Q: What does unimolecular rate theory on PBE0-D3(BJ) give for gaseous SiFI3 (10 Pa in 100 Pa of N2) (remark: the same calculation in ωB97M-V missed its lab check on main-group rates)?
A: The log10 of an upper bound on the total one-step unimolecular decomposition rate in s⁻¹ (100 °C) is -23.0, the log10 of an upper bound on the total one-step unimolecular decomposition rate in s⁻¹ (200 °C) is -15.2, the log10 of an upper bound on the total one-step unimolecular decomposition rate in s⁻¹ (300 °C) is -10.2, the log10 of an upper bound on the total one-step unimolecular decomposition rate in s⁻¹ (400 °C) is -6.8 and the temperature at which an upper bound on the total one-step unimolecular decomposition rate reaches 0.01 s⁻¹ is 635 °C.